First-principles data

MgCuZnCdSe4 (No. 82), at 4 GPa by r2SCAN → cell parameter a 5.721 angstrom, lattice parameter c 11.24 angstrom, D_calc 5.253 g/cm³, average nearest-neighbor distance 2.409 angstrom, minimum distance from Se to its nearest neighbors 2.353 angstrom, longest Se–neighbour distance in the first coordination sphere 2.590 angstrom
CdBe3S3Se (Pmm2), +1.5% uniaxial strain along [100] by r2SCAN → minimum optical phonon frequency ω_min at the Γ point (imaginary modes negative) 68.91 cm-1
SbBiTeSe2 (No. 8) by r2SCAN+D3(BJ) → cell parameter a 14.86 angstrom, unit cell dimension b 4.140 angstrom, lattice parameter c 9.891 angstrom, D_calc 6.753 g/cm³, average nearest-neighbor distance 2.807 angstrom, conventional unit-cell parameter β 94.93 °
PbCl2 (No. 11), +1.5% biaxial strain in the (100) plane by vdW-DF2 → calculated bandgap 3.38 eV [experimental value: unstrained PbCl2 (orthorhombic, Pnma): band gap = 4.88 eV (298 K)]
CBrN (Pmmn) by r2SCAN+rVV10 (remark: doubtful: it relaxed to a cell whose proportions differ from the given one's by over 8%) → volume per atom 21.1 Å³ per atom
GaAlSTeSe (No. 1) by PBEsol+D3 → mixing energy relative to GaAlSSe2 and GaAlSTe2 in the Cc structure 8.166 meV/atom
TiSiO4 (No. 216) by v2-sregTM → electron band mass 3.49 m_0
BaMgB2O5 (No. 5) by PBEsol → K0 57 GPa